First-principles data

Within r²SCAN + one-dimensional multiphonon theory with HSE06 coupling, a N atom occupying an O lattice site (NO) in m-zirconium oxide (oxygen site having 3 zirconium neighbours, mean distance 2.09 Å, excess of spin-up over spin-down worth 1 μB at charge +2 and 0 μB at charge +1, charge +1 relaxed to a metastable form) (remark: it has rearranged away from the named sites; one charge is never the lowest (negative U); other routes probably dominate; depends on where the coupling is taken; such values missed their lab check badly, and real capture can be far faster) is found to have an electron capture cross section by direct multiphonon emission at room temperature for the defect in charge state +2 of 1.4e-19 cm². The Ga-vacancy pair (GaAl–VN) in wurtzite aluminium nitride (space group P6$_{3}$mc) (total magnetic moment 0 μB for q = +3 and 1 μB for q = +2) was studied in HSE06 + one-dimensional multiphonon theory (remark: other routes probably dominate; the repulsion is overstated; such values missed their lab check badly, and real capture can be far faster), where its direct multiphonon-emission cross section for valence-band hole capture at room temperature, q = +2 equals 8e-22 cm², its direct multiphonon-emission cross section for valence-band hole capture at 150 K, q = +2 equals 2.1e-23 cm², its direct multiphonon-emission cross section for valence-band hole capture at 450 K, q = +2 equals 4.2e-21 cm², its direct multiphonon hole capture coefficient at room temperature for the defect in charge state +2 equals 7.4e-15 cm³/s and its thermal activation energy of σ$_{p}$ near 300 K, hole capture by the defect in charge state +2 equals 0.12 eV. Within r²SCAN + one-dimensional multiphonon theory with HSE06 coupling, a defect pair of an As atom occupying a Si lattice site and a vanadium atom occupying a Si lattice site in 4H-carborundum (hk configuration on Si sites, total magnetic moment 1 μ_B for q = +1 and 2 μ_B for q = 0) (remark: other routes probably dominate; such values missed their lab check badly, and real capture can be far faster) is found to have an electron capture cross section by direct multiphonon emission at room temperature for the defect in charge state +1 of 1.5e-18 cm² and a direct multiphonon-emission cross section for valence-band hole capture at room temperature, q = 0 of 2.8e-20 cm². The N-Sn pair (NO–SnGa) in monoclinic InGaZnO$_{4}$ (indium gallium zinc oxide) (space group P2/m) (cation-ordered cell, O site with 2 Ga + 2 Zn neighbours and average bond length 2.03 Å, M = 1 μB at charge +3, M = 0 μB at charge +2) was studied in r²SCAN + one-dimensional multiphonon theory with HSE06 coupling (remark: one charge is never the lowest (negative U); the pair isn't bound at some charges; one charge would lose its carrier to a band; other routes probably dominate; such values missed their lab check badly, and real capture can be far faster), where its electron capture cross section by direct multiphonon emission at room temperature for the defect in charge state +3 equals 2.8e-16 cm². Ta at an interstitial site (Ta$_{\mathrm{i}}$) in wurtzite gallium(III) nitride (space group P6$_{3}$mc) (total magnetic moment 0 μB for q = +5 and 1 μB for q = +4) was studied in HISS + one-dimensional multiphonon theory with HSE06 coupling (remark: the same atoms are lower as another defect; an unsure charge correction; other routes probably dominate; the repulsion is overstated; such values missed their lab check badly, and real capture can be far faster), where its direct multiphonon-emission cross section for valence-band hole capture at room temperature, q = +4 equals 4.9e-24 cm². Within HISS + one-dimensional multiphonon theory with HSE06 coupling, Si on Hf's site next to Si on Hf's site in monoclinic HfO2 (space group P21/c) (net spin 0 μB at charge 0 and 1 μB at charge -1) (remark: one charge is never the lowest (negative U); one vibration describes it poorly; from an extrapolated curve; such values missed their lab check badly, and real capture can be far faster) is found to have an electron capture cross section by direct multiphonon emission at room temperature for the defect in charge state 0 of 1.5e-24 cm². Within HSE06 + one-dimensional multiphonon theory, the Au-Ge pair (AuSi–GeSi) in elemental silicon-I (net magnetization 3 μB (q = 0), 2 μB (q = -1), metastable geometry for q = -1) (remark: the spin is unsure; the pair isn't bound at some charges; from an extrapolated curve; other routes probably dominate; such values missed their lab check badly, and real capture can be far faster) is found to have an electron capture cross section by direct multiphonon emission at room temperature for the defect in charge state 0 of 2e-18 cm², an electron capture cross section by direct multiphonon emission at 150 K for the defect in charge state 0 of 2.6e-19 cm², an electron capture cross section by direct multiphonon emission at 450 K for the defect in charge state 0 of 4.5e-18 cm², a direct multiphonon rate coefficient for electron capture at room temperature into the defect with initial charge q = 0 of 4.1e-11 cm³/s, a thermal activation energy of σ$_{n}$ near 300 K, electron capture at q = 0 of 0.06 eV and a direct multiphonon-emission cross section for valence-band hole capture at room temperature, q = -1 of 8.4e-22 cm². A Cu atom occupying an Al lattice site (CuAl) in alpha-aluminium oxide (total magnetic moment 1 μB for q = -1 and 0 μB for q = -2) was studied in r²SCAN + one-dimensional multiphonon theory with HSE06 coupling (remark: from an extrapolated curve; other routes probably dominate; such values missed their lab check badly, and real capture can be far faster), where its direct multiphonon-emission cross section for valence-band hole capture at room temperature, q = -2 equals 4.3e-24 cm². The Hf-vacancy pair (HfSi–VN) in beta-trisilicon tetranitride (N site type: 3 × Si at mean 1.73 Å, spin polarization 1 μB at q = +2 and 0 μB at q = +1) was studied in DD-r²SCAN + one-dimensional multiphonon theory with HSE06 coupling (remark: one charge is never the lowest (negative U); one vibration describes it poorly; other routes probably dominate; such values missed their lab check badly, and real capture can be far faster), where its direct multiphonon-emission cross section for valence-band hole capture at room temperature, q = +1 equals 1.4e-21 cm². Within r²SCAN + one-dimensional multiphonon theory with HSE06 coupling, a Co atom occupying a Ga lattice site (CoGa) in β-gallia (Ga site type: 6 × O at mean 2.00 Å, spin polarization 1 μB at q = +1 and 0 μB at q = 0) (remark: the spin is unsure; a lower electronic state was found; the host also self-traps holes; from an extrapolated curve; such values missed their lab check badly, and real capture can be far faster) is found to have a direct multiphonon-emission cross section for valence-band hole capture at room temperature, q = 0 of 2.3e-16 cm². A vacancy of Ga next to interstitial H in zinc-blende GaAs (space group F-43m) (net spin 2 μB at charge 0 and 1 μB at charge -1) was studied in DD-r²SCAN + one-dimensional multiphonon theory with HSE06 coupling (remark: the spin is unsure; from an extrapolated curve; near or past the s-wave limit, so it only shows fast capture; such values missed their lab check badly, and real capture can be far faster), where its direct multiphonon-emission cross section for valence-band hole capture at room temperature, q = -1 equals 2.6e-13 cm². Within r²SCAN + one-dimensional multiphonon theory with HSE06 coupling, a Zn atom occupying an In lattice site (ZnIn) in cubic indium sesquioxide (indium site having 6 oxygen neighbours, mean distance 2.19 Å, excess of spin-up over spin-down worth 1 μB at charge 0 and 0 μB at charge -1, charge 0 relaxed to a metastable form) (remark: the same atoms are lower as another defect; the host also self-traps holes; from an extrapolated curve; near or past the s-wave limit, so it only shows fast capture; such values missed their lab check badly, and real capture can be far faster) is found to have a direct multiphonon-emission cross section for valence-band hole capture at room temperature, q = -1 of 3e-12 cm². Within HSE06 + one-dimensional multiphonon theory, an oxygen–zirconium divacancy (VO–VZr) in HfZrO$_{4}$ (hafnium zirconate) (space group Pc) (O position, neighbour shell 2 Hf + 1 Zr averaging 2.11 Å, spin moment 1 μB at q = +1, 0 μB at q = 0, metastable at q = 0) (remark: other routes probably dominate; such values missed their lab check badly, and real capture can be far faster) is found to have an electron capture cross section by direct multiphonon emission at room temperature for the defect in charge state +1 of 1.5e-24 cm², an electron capture cross section by direct multiphonon emission at 450 K for the defect in charge state +1 of 5.3e-23 cm² and a direct multiphonon rate coefficient for electron capture at room temperature into the defect with initial charge q = +1 of 1.3e-17 cm³/s. Within DD-r²SCAN + one-dimensional multiphonon theory with HSE06 coupling, the Al-vacancy pair (AlSi–VO) in alpha-quartz silicon dioxide (space group P3$_{2}$21) (total magnetic moment 1 μB for q = 0 and 0 μB for q = -1) (remark: one charge is never the lowest (negative U); such values missed their lab check badly, and real capture can be far faster) is found to have an electron capture cross section by direct multiphonon emission at room temperature for the defect in charge state 0 of 4.8e-22 cm². Within HSE06 + one-dimensional multiphonon theory, a C atom occupying an O lattice site (CO) in wurtzite zinc(II) oxide (total magnetic moment 2 μB for q = 0 and 1 μB for q = -1) (remark: such values missed their lab check badly, and real capture can be far faster) is found to have an electron capture cross section by direct multiphonon emission at room temperature for the defect in charge state 0 of 7.9e-18 cm², an electron capture cross section by direct multiphonon emission at 150 K for the defect in charge state 0 of 6.1e-18 cm², an electron capture cross section by direct multiphonon emission at 450 K for the defect in charge state 0 of 8.5e-18 cm², a direct multiphonon rate coefficient for electron capture at room temperature into the defect with initial charge q = 0 of 1.9e-10 cm³/s and a thermal activation energy of σ$_{n}$ near 300 K, electron capture at q = 0 of 0.01 eV.